Crystal; Space group; Case; Theory; Electron work function [eV]
rhombohedral F2La3S2; R-3m; (0001) face; DFT (r2SCAN); 1.71
orthorhombic Au3Zn; Cmce; (310) face; DFT (r2SCAN); 4.95
cubic IrO3; Im-3; (110) face; DFT (r2SCAN); 6.84
T1-Mo5Si3; -; (101) face; DFT (r2SCAN); 4.43
triclinic Co4Si; P-1; (01-1) face; DFT (r2SCAN); 4.41
rhombohedral CsTe4Y3; R-3m; (0001) face; r2SCAN+rVV10; 1.79
Fe2Co; I4/mmm; (213) surface; DFT (r2SCAN); 4.14
Ra6AgS5; P21/m; (114) surface; r2SCAN+rVV10; 1.91